First-principles data

Compound; Space group; Functional; Remark; Result
Pb4S7O; #1; DFT-PBEsol; -; E_form -0.35 eV/atom
AlNbO4; #109; AM05; -; Debye characteristic temperature from elastic data 698.8 K
SnSi3; #115; DFT-r2SCAN; without LO-TO splitting; maximum zone-center phonon frequency (no LO-TO splitting) 458 cm-1
Bi2Sb4O8S; #2; DFT-PBEsol; -; bulk modulus B 24 GPa